Computed values

Q: What does r²SCAN ΔSCF on r²SCAN+rVV10 geometries give for a surface Si atom (bonded to 3 Co, and to N of the adsorbate; 0.1 Å above the adsorbate-free surface's top heavy atom; one of 2 alike) beside intact adsorbed HfCp(NMe2)3 on adsorbate-free (111) surface of CoSi₂ with Si/Co/Si as its top three atomic layers (coverage 0.91 per nm²) (remark: its lab check passed, but had no case like this)?
A: The core-level Si 2p3/2 binding energy (from the Fermi level, calibrated to one measured line) is 99.37 eV, the core-level Si 2p3/2 binding-energy shift (relative to the substrate's own line) is -0.02 eV, the initial-state part of the Si 2p3/2 shift (relative to the substrate's own line) is -0.02 eV and the final-state (screening) part of the Si 2p3/2 shift (relative to the substrate's own line) is 0.00 eV.

Q: What does HSE06 give for Cr in an interstitial position in monoclinic zirconium oxide (No. 14) (remark: a lower state may be missing; this method missed its lab check on levels)?
A: The emission width at 300 K (electron capture at charge +3) is 0.78 eV.

Q: What does r²SCAN+rVV10 give for NiAl (110) surface, bare before adsorption, with 4.3 × 10¹⁴ F atoms/cm² adsorbed (0.92 nm² cell) (remark: a rebuilt layer, which a real surface needn't reach)?
A: The mean Bader charge before the modification (lifted surface Al bonded to 3 F of the added atoms) is 1.51 e, the mean Bader charge after the modification (lifted surface Al bonded to 3 F of the added atoms) is 2.37 e, the mean length of the intact back bonds to Ni before the modification (lifted surface Al bonded to 3 F of the added atoms) is 2.482 Å and the mean length of the intact back bonds to Ni after the modification (lifted surface Al bonded to 3 F of the added atoms) is 2.486 Å.

Q: What does HSE06 give for an O self-interstitial in ferroelectric orthorhombic hafnium dioxide (charge -1, spin 1/2, about C1 symmetry, nucleus: O with 3 Hf at 2.05 to 2.14 Å, 2.48 Å from the atom with the most spin) (remark: this charge is never the stable one; the electron may be partly the host's own)?
A: The isotropic ¹⁷O hyperfine coupling a is -6.18 MHz, the axial ¹⁷O hyperfine coupling b (A∥ = a + 2b) is -5.18 MHz, the quadrupole coupling eQVzz/h of ¹⁷O is 2.03 MHz, the field-gradient asymmetry η is 0.27, the net spin on the atom (in its Voronoi cell) is 0.028 electrons and the net s spin on the atom (in its PAW sphere) is 0.001 electrons.

Q: What does ωB97M-V//ωB97X-D3(BJ) give for the gas-phase dissociative electron attachment e⁻ + GeMe3(NH2) → GeMe3 + NH2⁻ (remark: not checked against measurements)?
A: The thermochemical threshold energy at 0 K is 3.12 eV.

Task: estimate the rev-vdW-DF2 result for the conversion of surface-bound SiCl₂OC(CH₃)(CHC(CH₃)(O)) to surface-bound SiClOC(CH₃)(CHC(CH₃)(O)) plus one Cl adatom on the silicon-terminated (011) face of MnP-type RhSi (b the shortest axis, c the longest).
Answer: Si-Cl distance in the transition state (breaking bond) 2.37 Å, magnitude of the transition state's imaginary frequency (rigid slab) 46 cm-1, net Bader charge on the adsorbate in the transition state -1.46 e and zero-point correction to the forward barrier -0.02 eV

Task: estimate the PBEsol on rescaled r²SCAN geometries result for a freestanding (001) thin film (t = 1.71 nm) of tetragonal tantalum phosphide (TaP) (No. 109) (12 atomic layers, unlike faces with the top one Ta-terminated) (remark: functionals differ widely on its moments).
Answer: largest atomic magnetic moment 0.00 μB

Q: What does rev-vdW-DF2 give for AlF* + * → Al* + F* on Mo(111), with * a surface site?
A: The Al-F distance in the transition state (breaking bond) is 2.59 Å, the magnitude of the transition state's imaginary frequency (rigid slab) is 118 cm-1, the net Bader charge on the adsorbate in the transition state is -0.15 e and the zero-point correction to the forward barrier is -0.01 eV.

Q: What does r²SCAN with HSE06 band edges give for a P atom occupying an Al lattice site in Y₃Al₅O₁₂ garnet (on the 24d site with 4 O neighbours at a mean 1.77 Å, in the growth that favours it most, with chemical potentials relative to the elements of 0 eV for P and -2.44 eV for Al) (remark: not checked against measurements)?
A: The formation energy with Fermi level at valence band top (charge +2) is -6.69 eV, the formation energy with Fermi level at valence band top (charge 0) is 3.60 eV and the formation energy with Fermi level in mid gap is -0.44 eV.

Q: What does r²SCAN-D4//ωB97X-D3(BJ) give for H⁻ production by DEA to gas-phase PHF₂ with PF₂ as the neutral fragment (remark: not checked against measurements)?
A: The thermochemical threshold energy at 0 K is 2.32 eV.

Task: estimate the r²SCAN on HSE06 geometries result for the complex formed by a C monovacancy and a Cl atom occupying a C lattice site in 4H-silicon carbide (4H polytype, charge +2, spin 1/2, on the quasi-cubic site of C and the quasi-cubic site of C, about C1 symmetry, nucleus: C with 4 Si at 1.87 to 2.04 Å, 3.41 Å from the atom with the most spin).
Answer: net spin on the atom (in its Voronoi cell) 0.048 electrons

Task: estimate the r²SCAN result for interstitial O atom in the vicinity of the a-HfO₂/a-InGaZn₄O₇ interface (7.1 Å into the amorphous InGaZn4O7 from interface 1, bonded to 1 In + 1 O + 1 Zn at charge 0, bonded to 1 Ga + 1 In + 1 Zn at charge -2) (remark: one site in one model; shallow levels aren't counted; the defect moves or rebonds away from this site).
Answer: stable charge with the Fermi level at the VBM of amorphous InGaZn4O7 0.00 e and stable charge with the Fermi level at the CBM of amorphous InGaZn4O7 -2 e

Q: What does HSE06 (partly with r²SCAN force constants) + T-matrix and Boltzmann transport give for oxygen vacancies in wurtzite beryllia (No. 186) (charge +2, no free-carrier scattering, averaged over directions) (remark: the same calculation in r2SCAN missed its lab check on dopants that give free carriers; the defect's scattering is probably a little low; a lower structure may have been missed; this charge state may not be the stable one)?
A: The threshold defect concentration (lowering the lattice thermal conductivity at 300 K by 10%) is 6.3e+18 cm⁻³ and the threshold defect concentration (lowering the lattice thermal conductivity at 300 K by 50%) is 7.4e+19 cm⁻³.

Q: What does transition-state theory on r²SCAN+rVV10 give for Mo(CO)6 adsorbed on amorphous MoO3 with 4.1 OH per nm² (a model of molybdenum's native oxide) (1.46 nm² cell, gas at 10 Pa) (remark: not checked against measurements; one patch of a glass that a learned potential made)?
A: The log10 of the equilibrium fractional coverage by the intact molecule, ignoring reactions (250 °C) is -6.9.

Task: estimate the rev-vdW-DF2 on r²SCAN+rVV10 geometries result for the reaction Si-CH3 + CH3OH → Si-OCH3 + CH4 of one molecule with one Si-CH3 bond in hydrogenated amorphous silicon carbon nitride (SiCN:H) with 39 at.% H (model composition Si₃₆N₂₂C₂₈H₅₄) (at one 1.86 Å bond picked for a low transition state, with the attacked Si bonded to 2 N and 2 C, and the leaving C to 3 H and 1 Si at angles of 110°, 111° and 112° to the bond) (remark: barely checked against measurements; the glass is a bond-switching model; probably about 0.2 eV too low, to judge by coupled cluster on molecules).
Answer: transition-state energy (relative to the free gas and the empty glass) 1.18 eV and activation barrier (from the molecule's lowest state beside the bond) 1.61 eV

Q: What does r²SCAN+rVV10//rev-vdW-DF2 give for Al(C2H5)3 adsorbed on Al-terminated RuAl(100) precovered with 4.7 C2H5 per nm² (1.07 nm² cell) (remark: the same calculation in rev-vdW-DF2 missed its lab check on clean surfaces)?
A: The adsorption energy (negative if bound) is -0.74 eV.

Task: estimate the rev-vdW-DF2//r²SCAN+rVV10 result for the reaction Hf(NMe2)4 → Hf(NMe2)3* + NMe2* (Hf(NMe2)4 = tetrakis(dimethylamido)hafnium) at a full inhibitor layer of butylphosphonic acid (bound by BuPO3H2 → PC4H10O3* + ½ H2; 5.7 per nm²) on pristine Ru(0001) (1.57 nm² cell) (remark: not checked against measurements; a structure isn't fully relaxed; a surface atom is drawn up, over an unknown barrier; from a constrained structure, not a true saddle; the reference layer relaxed to a lower form).
Answer: transition-state energy (relative to the separated reactants) 5.72 eV, activation barrier (from the adsorbed state) 6.28 eV and shift of the transition-state energy by the inhibitor (inhibited less uninhibited surface, each at its best site) 8.28 eV

Q: What does PBEsol give for off-center S on Mo's site in MoSi2 (I4/mmm) (remark: not checked against measurements)?
A: The formation energy relative to that of S's most stable site (extreme Mo-rich limit, where a native defect costs no energy) is 7.54 eV, the formation energy relative to that of S's most stable site (extreme Si-rich limit, where a native defect costs no energy) is 0.00 eV and the formation energy relative to that of S's most stable site (chemical potentials midway between their two extremes) is 3.23 eV.

Q: What does r²SCAN give for an O atom (bonded to 2 Ga and 1 Zn; 3.48 Å from the defect) at an O vacancy (charge +2; the missing O was bonded to 2 In, 1 Ga and 1 Zn; nearest metals Zn at 2.5 Å, In at 2.5 Å, Ga at 2.7 Å, In at 2.8 Å and Zn at 3.1 Å) in amorphous InGaZnO4 (remark: not checked against measurements; a learned potential made the glass; without the cell's charged background, about 0.2 eV higher per unit of positive charge; with the core hole its sign may differ)?
A: The initial-state O 1s binding-energy shift (relative to its element's mean in the defect-free film) is 0.09 eV and the initial-state O 1s binding-energy shift (relative to the same atom without the defect) is 0.02 eV.

Q: What does r²SCAN+rVV10 give for hydroxylated rutile SnO2(110), with 4.7 terminal OH and 4.7 bridging OH per nm², after adsorbing 4.7 HF per nm² (1.29 nm² cell) (remark: from a provisional projection; sensitive to the slab's thickness)?
A: The mean ICOHP of the intact back bonds to O before the modification (surface Sn bonded to 1 F of the added atoms) is -4.54 eV and the mean ICOHP of the intact back bonds to O after the modification (surface Sn bonded to 1 F of the added atoms) is -4.64 eV.

Q: What does r²SCAN give for cubic magnesia (MgO) (No. 225) (in tension along [110], other stresses relaxed) (remark: past the first instability in r2SCAN)?
A: The true tensile stress (at 17.5% tensile strain) is 32.3 GPa, the true tensile stress (at 20% tensile strain) is 33.6 GPa, the true tensile stress (at 22.5% tensile strain) is 34.6 GPa, the true tensile stress (at 25% tensile strain) is 35.0 GPa, the true tensile stress (at 27.5% tensile strain) is 35.1 GPa and the true tensile stress (at 30% tensile strain) is 34.9 GPa.

Q: What does scalar-relativistic PBE0 give for an isolated pair of neutral Sb and Re atoms (lowest electronic state found, relative to the separate atoms) (remark: not checked against measurements)?
A: The interaction energy (0.9 Å apart) is 467.6 eV and the interaction energy (1 Å apart) is 297.0 eV.

Task: estimate the RPBE result for S substituting for Ti at the coincidence interface of C54 TiSi2(001) with Ti-terminated TiN(111) (one solute atom per 1.38 nm², matched at 7:19 surface cells, rotated by 4.2°, TiN strained by -3.1% and -3.6%, with a the shortest axis and c the longest) (remark: the same calculation in r2SCAN missed its lab check; an idealized interface, with no sites tried inside the TiN; the host has moments that may be an artifact; the interface was relaxed in a higher electronic state; the conductor would break within itself first).
Answer: Rice-Wang change in the work of separation per solute atom (negative if embrittling) (solute on the TiSi2 fracture surface) -2.07 eV

Q: What does HISS give for a-Al₂O₃/a-InGaZn₄O₇ interface with a nearby oxygen vacancy (0.2 Å into the amorphous Al2O3 from interface 1, at a site bonded to 1 Al + 1 Ga + 2 Zn) (remark: one site in one model; a nearby site is lower; a lower state of another sort isn't counted; not converged with the cell's size; a lower structure may be missing; the same calculation in HSE06 missed its lab check)?
A: The effective correlation energy U (charge +1) is -0.41 eV.

Task: estimate the rev-vdW-DF2//r²SCAN+rVV10 result for the reaction GeCl2(g) → GeCl2* (addition to dangling bonds; the Ge atom bridges the two sites) at two bonded surface atoms (bare Si and bare Si) on otherwise H-covered Si(110) (1.25 nm² cell) (remark: not checked against measurements).
Answer: reaction energy (from the separated reactants to the product) -1.13 eV

Q: What does r²SCAN+rVV10 give for the etch step *NH + HCl(g) → Cl (on 1 Ga) + *NH-H (HCl splitting its H-Cl bond) on GaN(10-10) with all outermost Ga and N atoms singly capped by F and H respectively (0.99 nm² cell)?
A: The change in the cell's outward dipole (with the products adsorbed, from the surface before the step) is -0.09 e Å.

Q: What does PBEsol ΔSCF on r²SCAN+rVV10 geometries give for a C atom (in C3H6O; bonded to O and 2 C, and to C of the surface) of reacted acetone (turned into C4H9O (with CH3 from the slab, on Si)) on SiO₂ (amorphous, Si-CH₃ coverage 4.1 nm⁻²) (coverage 0.69 per nm²) (remark: its lab check passed, but had no case like this; one small patch, and a learned potential made the glass; other products may be lower)?
A: The core-level C 1s binding energy (from the vacuum level of the adsorbate-free surface, calibrated to one measured line) is 291.96 eV.

Task: estimate the optB88-vdW//rev-vdW-DF2 result for AlH(N(CH₃)₂)* → AlH* + N(CH₃)₂* on Al/Ir-terminated IrAl(110) (remark: the same calculation in rev-vdW-DF2 missed its lab check; a bond is so stretched that an adsorbate may be little more than its pieces; the barrier may be far too high, as the path may not begin at the reactant's lowest pose).
Answer: activation barrier from the adsorbed reactant 1.10 eV

Task: estimate the ωB97M-V//r²SCAN+rVV10 result for the reaction Zn* + F* + Sn(acac)2(g) → Zn(acac)* + SnF(acac)(g) at a top Zn atom (originally bonded to 4 F and 1 O) on F-terminated wurtzite ZnO(10-10) with 11.9 F/nm² (1.34 nm² cell) (remark: not checked against measurements; the surface is metastable, as it has a lower form).
Answer: reaction energy of the ligand's uptake -1.00 eV

Task: estimate the r²SCAN+rVV10 result for the reaction H* + H* → H2(g) (recombinative desorption) at two neighbouring atoms of a step's edge (Si-H and Ge-H) on hydrogen-terminated Si(001)-2×1 surface with SB steps in the non-rebonded configuration (4.73 nm² cell) (remark: a state with two lone dangling bonds may have a lower, spin-polarized form; its electronic state is in doubt).
Answer: zero-point correction to the reaction energy (to the separated products) -0.15 eV

Task: estimate the r²SCAN+rVV10 result for the etch reaction MgCl2(s) + 2 NH3(g) → MgCl2(NH3)2(g) of MgCl₂ in its bulk form (R-3m).
Answer: overall reaction energy per atom removed 0.26 eV

Task: estimate the scalar-relativistic r²SCAN result for a single gas-phase pair of neutral Xe and Ta atoms (lowest electronic state found).
Answer: highest occupied orbital energy (2.6 Å apart) -2.96 eV, highest occupied orbital energy (2.8 Å apart) -2.95 eV, highest occupied orbital energy (3 Å apart) -4.08 eV, highest occupied orbital energy (3.25 Å apart) -4.25 eV and highest occupied orbital energy (3.5 Å apart) -4.39 eV